r2SCAN meta-GGA run on tetragonal AgAl6 (space group I4/mmm), neutral aluminum vacancy (site 1 of 3), 35-atom cell finished: average nearest-neighbor outward relaxation at the defect site = -0.040 Å, maximum displacement of a host atom from its unrelaxed position = 0.056 Å
r2SCAN meta-GGA run on tetragonal Cu4PdY5 (space group P4/mmm), (110) surface plane, 4.9 Å film finished: surface energy γ = 1.13 J m⁻²